According to DFT (r2SCAN), orthorhombic SnTaS3 (tin tantalum sulfide) (Pma2, no. 28) has a cell volume per atom of 23.1 A^3/atom.

According to DFT (r2SCAN), AgPtF6 (P-1) has a cell volume per atom of 13.6 A^3/atom.